With r2SCAN+rVV10, we obtain for a free-standing (-111) slab of monoclinic (P21/c) ZrO2 with 3 cation layers (44 Å² surface cell, 4 × (one O swapped for 2 F) on each of the top and bottom faces) (remark: not checked against measurements) a mean bond length of F bound to 3 cations (inside the film) of 2.32 Å and a mean Bader charge of F bound to 3 cations (inside the film) of -0.81 e.